Ti₂AlN (space group P6₃/mmc), Snᵢ diffusion by optB86b-vdW on r2SCAN geometries (remark: not checked against measurements) → migration barrier (within the (001) plane) 1.21 eV, upper bound on the migration barrier (in all three dimensions) 12.45 eV, solution energy at the highest saddle (against bulk Sn) 3.38 eV
the reaction CH3F* → CH3* + F* on Si-terminated ZrSi2(021) (axes c < a < b) by harmonic transition-state theory on RPBE//rev-vdW-DF2 (remark: a structure isn't fully relaxed) → log10 of the backward rate constant in s⁻¹ (300 °C, per site at unit coverages) -13.6, log10 of the reaction probability per collision from the gas (300 °C) -9.4
reaction Si3H8* → SiH3SiH2* + SiH3* on Si-terminated CoSi2(111) precovered with 0.7 iPr-dad per nm², 1.49 nm² cell, iPr-dad: 1,4-diisopropyl-1,4-diazabutadiene by optB88-vdW//rev-vdW-DF2 (remark: not checked against measurements) → reaction energy (each species adsorbed separately) -1.30 eV
AlN(0001) with 75% OH and 25% H₂O on the top-layer Al sites, surface O atom (bonded to H and Al, and to Hf of the adsorbate; donating an H bond to O; 0.1 Å above the adsorbate-free surface's top heavy atom) beside intact adsorbed Hf(NMe2)4, 1.00 nm⁻² coverage by HSE06 ΔSCF on r2SCAN+rVV10 geometries (remark: its lab check passed, but had no case like this; the slab has an unscreened polarization field; the surface is metastable, as it has a lower form; the slab's own field lowers the top's lines by roughly 0.55 eV against the substrate's; at best metastable, as a reacted form is lower) → core-level O 1s binding energy (from the vacuum level of the adsorbate-free surface, calibrated to one measured line) 536.14 eV